Simulation summary

CaO:Ba (rock salt, 8 Ba_Ca in 16 f.u.), one quasi-random cell, stress-free by r²SCAN+rVV10 (remark: not checked against measurements) -> energy referenced to 0.5 CaO and 0.5 BaO in the rock-salt structure 234.0 meV per formula unit